First-principles data

r2SCAN gives Ni4RhZn5 in P4/mmm an unscreened Drude plasma frequency ħω_p of 4.94 eV, a lowest of the three principal unscreened plasma energies of 4.22 eV, a lowest plasmon energy of 13.73 eV, a negative of the ratio of the real to the imaginary part of the permittivity at 633 nm of 0.45, a solar absorptance of an opaque sample of 37 % and a VLT (10 nm film) of 32 %. r2SCAN gives lanthanum zinc silicide (La3ZnSi3) in #44 an intraband plasma frequency of 1.74 eV, an rms Fermi velocity ⟨v_F²⟩^(1/2) of 2.51 ×10⁵ m/s, an electrical resistivity times electron MFP of 44.2 ×10⁻¹⁶ Ω m², a smallest principal plasma frequency of 0.61 eV, a ħω_p (max) of 2.69 eV and a ρλ along the most favorable axis of 19.5 ×10⁻¹⁶ Ω m². r2SCAN predicts that intermetallic LaY2In9 in #123 has an average interband dielectric loss factor ε″ over the 800–2500 nm band of 38. r2SCAN predicts that Na3AgNp3S8 in R-3m has an E_f of -1.56 eV/atom. r²SCAN+U predicts that Cs2NpO2(SO4)2 in #14 has a nearest-neighbour bond length d(S–O) of 1.45 angstrom, a nearest-neighbour bond length d(Np–O) of 1.76 angstrom and a nearest-neighbour bond length d(Cs–O) of 3.07 angstrom. r2SCAN gives intermetallic Zr6Co2Rh in #71 a mean atoms-in-molecules (AIM) basin volume for Zr of 17.4 Å3, a mean atoms-in-molecules (AIM) basin volume for Co of 19.3 Å3 and a mean atoms-in-molecules (AIM) basin volume for Rh of 28.5 Å3. r2SCAN predicts that RbSrSiO3(OH) in #4 has a main component V_zz of the EFG tensor at Si of 3.92 ×10²¹ V/m² and a Si quadrupolar asymmetry parameter η_Q of 0.29. r²SCAN + spin-orbit coupling gives Ra3SeS2 in P-3m1 a r2SCAN band gap with spin-orbit coupling of 2.49 eV. r²SCAN+rVV10 gives C12H12Cu2O4S4 in P21/c an energy offset between the first and second valence bands of 0.00 eV. r2SCAN predicts that sodium calcium tantalum oxide (Na3Ca2TaO6) in #70 has a Ta 5d electron count per atom (filled states) of 2.4, a normalized first moment of the occupied Ta 5d projected density of states about the VBM of -2.85 eV, an O 2p electron count per atom (filled states) of 5.2 and a normalized first moment of the occupied O 2p projected density of states about the VBM of -1.38 eV. r2SCAN gives La5YAl6 in Immm a V/N of 26.9 A^3/atom. r²SCAN shifted to the HSE06 gap gives praseodymium samarium nitride (Pr2SmN3) in #164 an index of refraction at 589 nm for light polarized perpendicular to the c-axis of 2.68 and a refractive index n in the crystallographic c direction at λ = 589 nm of 2.67. r²SCAN+U gives calcium cerium tungsten oxide (Ca2CeWO6) in #148 a crystallographic density D_x of 5.92 g/cc. r²SCAN+U gives copper zinc iron oxide (Cu3ZnFe4O12) in #204 a J_s of 0.54 T and an electron spin polarisation at ε_F of 100 %. r²SCAN + spin-orbit coupling gives Cr2(SO4)3 in #148 a MAE density of -0.012 MJ/m³ and a magnetic anisotropy ΔE of -0.0082 meV per magnetic atom. r2SCAN predicts that intermetallic Zr2Ni3Sn2 in #160 has a spectral position of the reflectivity minimum of 440 nm and a reflectance at the dip minimum of 44 %. r2SCAN gives thallium chromium oxide (Tl2CrO4) in #62 a b-axis electron effective mass of 1.9 m0, a conduction-band effective mass along a of 4.1 m0 and an electron m* (∥ c) of 12 m0. r2SCAN gives KLiSi2O5 in #4 a K 3p electron count per atom (filled states) of 6.0, a normalized first moment of the occupied K 3p projected density of states about the VBM of -11.25 eV, a Si 3p electron count per atom (filled states) of 0.9, a normalized first moment of the occupied Si 3p projected density of states about the VBM of -4.45 eV, an O 2p electron count per atom (filled states) of 5.2 and a normalized first moment of the occupied O 2p projected density of states about the VBM of -2.48 eV. r²SCAN+rVV10 gives BaNdAgTe2Se in #63 a ⟨q_Bader⟩(Ag) of 0.07 e, a ⟨q_Bader⟩(Ba) of 1.43 e, a ⟨q_Bader⟩(Nd) of 1.80 e, a ⟨q_Bader⟩(Te) of -1.09 e and a ⟨q_Bader⟩(Se) of -1.13 e. HSE06 gives PuCl4 in P2/c a computed min. direct gap of 2.44 eV. r2SCAN gives intermetallic Ba3Ag8Zn3 in #71 a Ba 5p electron count per atom (filled states) of 6.0, an occupied Ba 5p band center relative to the Fermi level of -13.91 eV, an Ag 4d electron count per atom (filled states) of 9.9, an occupied Ag 4d band center relative to the Fermi level of -4.92 eV, a Zn 3d electron count per atom (filled states) of 10 and an occupied Zn 3d band center relative to the Fermi level of -7.59 eV. r²SCAN+rVV10 predicts that C20H19Br in #7 has a C 2p electron count per atom (filled states) of 3.1, a H 1s electron count per atom (filled states) of 0.7, a normalized first moment of the occupied H 1s projected density of states about the VBM of -5.63 eV, a Br 4p electron count per atom (filled states) of 5.1 and a normalized first moment of the occupied Br 4p projected density of states about the VBM of -2.66 eV. r²SCAN + spin-orbit coupling predicts that monoclinic InSe has a valence-band spin-splitting energy of 0.00 meV, a linear spin-splitting coefficient for holes of 0.00 eV Å, a conduction-band spin splitting of 0.00 meV and a spin-splitting coefficient α for conduction electrons of 0.00 eV Å. r2SCAN predicts that LiAsO3 in #15 has a computed bandgap energy of 4.07 eV.